Calculated properties

Crystal	Space group	Theory	Remark	Highest zone-center phonon [cm⁻¹]
Co2Cu	P2/m	PET-OMat-S (machine-learned potential)	without LO-TO splitting	272
BaSrBi	Imm2	GGA-PBEsol	without LO-TO splitting	110
In4AlP3As2	R3m	PET-OMat-S (machine-learned potential)	without LO-TO splitting	359
lithium manganese arsenate	I-4	GGA-PBE	without LO-TO splitting	750